Calculated properties

clean (-111) face of ZrO2 in the monoclinic phase, Cl atom (bonded to Cl) of intact adsorbed Cl2, adsorption density 0.75 nm⁻²; r2SCAN+rVV10 (remark: at best metastable, as a reacted form is lower); Cl-Cl bond distance: 2.07 Å; z − z(top heavy atom of the adsorbate-free surface): 2.2 Å